Simulation summary

C12H19NO3 (P1, no. 1) | r²SCAN+rVV10 shifted to the HSE06 gap | n (λ = 589 nm, E ⊥ ac): 1.60 | refractive index at 589 nm in a direction 6° from the a axis: 1.67 | refractive index (589 nm, 7° from c): 1.70
Gd3(BO3)2F3 (C2/c, no. 15) | r²SCAN shifted to the HSE06 gap | refractive index for 589 nm light polarised parallel to the a-axis: 1.72 | refractive index at 589 nm for light polarized along b: 1.73 | index of refraction at 589 nm for light polarized perpendicular to the ab-plane: 1.75
SrBi2S4 (Pnma, no. 62) | r²SCAN+rVV10 shifted to the HSE06 gap | refractive index for 589 nm light polarised parallel to the a-axis: 3.40 | refractive index at 589 nm for light polarized along b: 3.46 | refractive index n_c at 589 nm: 3.64
C13H21ClO4 (P-1) | r²SCAN+rVV10 shifted to the HSE06 gap | refractive index at 589 nm in a direction 54° from the a axis: 1.57 | refractive index (589 nm, 26° from c): 1.62 | index of refraction at 35° to the b-axis for a wavelength of 589 nm: 1.64
HfNAt (Pmmn, no. 59) | r²SCAN shifted to the HSE06 gap + spin-orbit coupling | refractive index for 589 nm light polarised parallel to the a-axis: 3.08 | refractive index at 589 nm for light polarized along b: 2.51 | refractive index n_c at 589 nm: 2.61
AcFeN3 (C2/m, no. 12) | r²SCAN shifted to the HSE06 gap | refractive index at 589 nm for light polarized along b: 2.78 | refractive index at 589 nm in a direction 13° from the a axis: 3.26 | refractive index (589 nm, 22° from c): 4.41
TlGdBeF6 (P21/m, no. 11) | r²SCAN shifted to the HSE06 gap | refractive index at 589 nm in a direction 50° from the a axis: 1.62 | refractive index (589 nm, 27° from c): 1.63 | refractive index at 589 nm for light polarized along b: 1.63
SnO2 (Pnma, no. 62) | r²SCAN shifted to the HSE06 gap | refractive index for 589 nm light polarised parallel to the a-axis: 1.88 | refractive index at 589 nm for light polarized along b: 1.96 | refractive index n_c at 589 nm: 1.89 [expt.: SnO2 (cassiterite, P42/mnm): refractive index = 1.997 (single crystal, at 589 nm, in the basal plane), refractive index = 2.101 (single crystal, at 589 nm, along c)]
Ba2Zn7F18 (P-1, no. 2) | r²SCAN shifted to the HSE06 gap | index of refraction at 33° to the b-axis for a wavelength of 589 nm: 1.52 | refractive index (589 nm, 56° from c): 1.53 | refractive index at 589 nm in a direction 32° from the a axis: 1.53
Ca2MnS3 (Pnma, no. 62) | r²SCAN shifted to the HSE06 gap | refractive index for 589 nm light polarised parallel to the a-axis: 2.39 | refractive index at 589 nm for light polarized along b: 2.39 | refractive index n_c at 589 nm: 2.37
K3MnF6 (P21/c, no. 14) | r²SCAN+U shifted to the HSE06 gap | refractive index (589 nm, 50° from c): 1.41 | refractive index at 589 nm for light polarized along b: 1.45 | refractive index at 589 nm in a direction 18° from the a axis: 1.46
AgSnVO5 (C2/c) | r²SCAN shifted to the HSE06 gap | refractive index at 589 nm in a direction 41° from the a axis: 2.10 | refractive index (589 nm, 17° from c): 2.13 | refractive index at 589 nm for light polarized along b: 2.21